Simulation summary

r2SCAN predicts that hydrogen interstitial (H_i) in a-In-Si-Zn-O with In:Si:Zn = 3:1:2 (H in a hydroxyl, charge state q = -1, hydroxyl O attached to Zn at 1.90 Å and to In at 2.11 Å, next O 1.63 Å from this H) (remark: a learned potential made the glass; this method's wavenumbers just missed their lab check) has a harmonic O–H stretch wavenumber of 3148 cm^-1, an interatomic distance of the O–H bond of 0.992 Å and a Bader charge on H of 0.61 e. r2SCAN predicts that H interstitial in amorphous In-Mg-O (In:Mg = 5:1) (q = -1, hydroxyl site: O coordinated by In (2.22 Å), In (2.24 Å), In (2.57 Å), next O 1.88 Å away from H) (remark: a learned potential made the glass; this method's wavenumbers just missed their lab check) has a harmonic O–H stretch wavenumber of 3481 cm^-1, an interatomic distance of the O–H bond of 0.977 Å and a Bader charge on H of 0.58 e. r2SCAN predicts that interstitial H in amorphous In-Al-Zn oxide (In:Al:Zn = 3:1:2) (charge +1, as a hydroxyl whose O is bonded to In at 2.14 Å, In at 2.21 Å, In at 2.57 Å, with the next O 1.47 Å from H) (remark: a learned potential made the glass; this method's wavenumbers just missed their lab check) has a harmonic O–H stretch wavenumber of 2328 cm^-1, an interatomic distance of the O–H bond of 1.040 Å and a Bader charge on H of 0.63 e.